Computed values

r²SCAN+rVV10 gives a C atom (in C2H4O; bonded to H, O and C, and to C of the surface) of reacted MeCHO (turned into C3H7O (with CH3 from the slab, on Si)) on α-cristobalite SiO2(101) with 2.4 OSiMe3 and 2.4 OH per nm² (coverage 0.61 per nm²) (remark: one of several forms of this termination; other products may be lower) a bond distance R(C–H) of 1.10 Å, a bond distance R(C–O) of 1.44 Å, a C–C bond length of 1.52 Å, a length of the C–C bond to the surface of 1.51 Å and a vertical distance above the highest heavy atom of the adsorbate-free surface of 0.1 Å.